Calculated properties

B2GP-PLYP-D3(BJ)//ωB97X-D3(BJ) gives bond scission in a free Ge(OH)3 molecule to form Ge(OH)2 and OH (remark: not checked against measurements) a bond dissociation energy at 0 K of 2.07 eV.
ωB97M-V//ωB97X-D3(BJ) predicts that bond scission in a free NiF(OH) molecule to form NiF and OH (remark: not checked against measurements) has a bond dissociation energy at 0 K of 4.04 eV.
CCSD(T)//ωB97X-D3(BJ) gives the gas-phase dissociation HfCl2(NH3) → HfCl2 + NH3 (remark: not checked against measurements; spin-contaminated) a bond dissociation energy at 0 K of 0.76 eV.
PBE0-D3(BJ)//ωB97X-D3(BJ) gives the dissociation of SeOCl into SeO and Cl in the gas phase (remark: not checked against measurements) a bond dissociation energy at 0 K of 2.37 eV.
B2GP-PLYP-D3(BJ)//ωB97X-D3(BJ) predicts that the dissociation of RuBr(CO)4 into Ru(CO)4 and Br in the gas phase (remark: not checked against measurements) has a bond dissociation energy at 0 K of 2.21 eV.
PBE0-D3(BJ)//ωB97X-D3(BJ) gives the gas-phase dissociation MgI(OH) → Mg(OH) + I (remark: not checked against measurements) a bond dissociation energy at 0 K of 3.39 eV.
ωB97M-V//ωB97X-D3(BJ) gives the gas-phase dissociation GaMe(SH) → Ga(SH) + CH3 (remark: not checked against measurements) a bond dissociation energy at 0 K of 1.12 eV.
PBE0-D3(BJ)//ωB97X-D3(BJ) gives the gas-phase dissociation GaOCl → GaO + Cl (remark: not checked against measurements) a bond dissociation energy at 0 K of 3.63 eV.
PBE0-D3(BJ)//ωB97X-D3(BJ) predicts that the dissociation of CF3OCHF2 into CF3OCF2 and H in the gas phase (parent molecule: difluoromethyl trifluoromethyl ether) (remark: not checked against measurements) has a bond dissociation energy at 0 K of 4.24 eV.
r2SCAN-D4//ωB97X-D3(BJ) predicts that the dissociation of CoCl(CO)3 into Co(CO)3 and Cl in the gas phase (remark: not checked against measurements; a ground state's spin is unsure) has a bond dissociation energy at 0 K of 3.37 eV.
r2SCAN-D4//ωB97X-D3(BJ) predicts that the gas-phase dissociation Ta(OEt)3 → Ta(OEt)2 + OEt (remark: not checked against measurements; a ground state's spin is unsure; a structure keeps a stray imaginary mode) has a bond dissociation energy at 0 K of 4.62 eV.
B2GP-PLYP-D3(BJ)//ωB97X-D3(BJ) predicts that the gas-phase dissociation WF5(NHMe) → WF5 + NHMe (remark: not checked against measurements) has a bond dissociation energy at 0 K of 3.43 eV.